Calculations on F_S in tetragonal AgGaSiS4 [I-4] with HSE06 yield an E(+1/0) - E_VBM of 2.20 eV, an E_CBM - E(+1/0) of 1.36 eV, an E(0/−1) - E_VBM of 2.34 eV and an E_CBM - E(0/−1) of 1.22 eV.
Calculations on a substitutionally disordered alloy of (Ca0.25Sr0.75)2N [R-3m] with r2SCAN+rVV10 yield a V/N of 27.9 Å³/atom.